[PET-OMAD-S (machine-learned potential)] SrCu₄Sn₂(101) surface [I4/mcm, #140], 5.6 Å thick: surface energy γ = 0.93 J/m²
[PET-OMat-S (machine-learned potential)] Sc2Rh5B2Ge [P4/mbm], Ta substituting for Sc, 1 in 8: substitution energy = 1.78 eV